Computed values

When the gas-phase dissociation MnCp(CO)2(PF3)⁺ → Mn(CO)2(PF3) + Cp⁺ is calculated with ωB97M-V//ωB97X-D3(BJ) (remark: not checked against measurements; the double hybrid and the other functionals disagree), the dissociation energy at 0 K is 5.68 eV. When an ordered monolayer of the phosphonic acid C11H25O4P (R-PO(OH)2 → RPO3H* + ½ H2, R = 11-hydroxyundecyl) on bare TiN(100) (3.2 molecules per nm², 2 per cell) is calculated with optB88-vdW on rev-vdW-DF2 geometries (remark: not checked against measurements), the ΔE_rxn per molecule (vs uncoated surface + gas, negative if favourable) is -4.46 eV. When F on O's site in amorphous In-Ga oxide (In:Ga = 3:1) (charge +1, as a fluoride ion, with F bonded to In at 2.21 Å, In at 2.36 Å, In at 2.58 Å) is calculated with DFT (r2SCAN) (remark: a learned potential made the glass), the ω_max of the defect (harmonic, host fixed) is 321 1/cm and the q_Bader of that F is -0.82 e. We ran hybrid DFT (HSE06) on F_O in amorphous In-Ga-Zn-O (In:Ga:Zn = 1:3:6) (original O-site coordination: Ga, Zn and In at 1.83, 2.04 and 2.13 Å, respectively) (remark: a learned potential made the glass; not checked against measurements; one site in one model) and found that its Fermi level, counted upwards from the conduction band minimum, at which the ion takes two electrons and parts into a neutral O vacancy and a distant ion (charge +1) is 0.07 eV.